Computed values

When B<sub>2</sub>NP [No. 115] is calculated with GFN1-xTB (tight binding), the K<sub>0</sub> is 241 GPa.
We ran PET-OMAD-S (machine-learned potential) on Co<sub>2</sub>IrAl<sub>3</sub> [No. 164] and found that its K<sub>0</sub> is 196 GPa.